Simulation summary

Crystal, Symmetry, Method, Correction by the RPA to the energy above the start [meV per atom], Energy above the start by the RPA [meV per atom]
RbNbO₃, "P1̄, No. 2", the RPA on two polymorphs, 0.0, 0.0